WC run on Zr₂RuIn (P4/mmm) finished: calculated band gap Eg = 0.00 eV
r2SCAN run on ZrGe₂ (Fddd), with the lattice vectors of TaGe₂ (remark: without LO-TO splitting) finished: highest-frequency Γ mode without LO–TO splitting = 326 cm⁻¹